First-principles data

We ran r2SCAN on RbLaPdO3 [C2/m] and found that its average volume per atom is 16.9 Å³/atom. When BiIrTi [F-43m] is calculated with r2SCAN, the average volume per atom is 20.5 Å³/atom. We ran r2SCAN on NSi3Zr5 [P6_3/mcm] and found that its average volume per atom is 16.9 Å³/atom. When Nb2Mn3Co [R-3m] is calculated with r2SCAN, the average volume per atom is 14.0 Å³/atom.